Q: What does B3LYP give for S2Sb6SeZn3 [Cm, No. 8] (remark: doubtful: it includes the strain energy of another functional's geometry)?
A: The mixing energy relative to ZnSb2Se and ZnSb2S in the R3m structure is -0.996 meV/atom.